Formula	System	Functional	Remark	Ir 4f7/2 binding energy (referenced to the Fermi level, calibrated to one measured line) [eV]	ΔBE(Ir 4f7/2) vs. the substrate peak [eV]	Ir 4f7/2 CLS in the initial-state approximation, relative to the substrate peak [eV]	ΔBE_final(Ir 4f7/2) vs. substrate peak [eV]
adsorbate-free Ir (111) facet	surface Ir atom (bonded to 9 Ir, and to N of the adsorbate; 0.1 Å above the adsorbate-free surface's top heavy atom; one of 2 alike) beside the adsorbed product of the step Hf(NMe2)4 → Hf(NMe2)3* + NMe2*, coverage 0.98 × 10¹⁴ cm⁻²	r2SCAN ΔSCF on r2SCAN+rVV10 geometries	its lab check passed, but had no case like this; the product may have lower forms	60.53	-0.28	-0.34	0.06